First-principles data

- LiScAuAl (space group F-43m): optPBE-vdW computed width of the largest electronic gap close to EF 0.365 eV, computed energy separation between the highest filled and lowest empty states 0.365 eV
- Si4CSnGe2 (space group Cm): r²SCAN bulk modulus B 88 GPa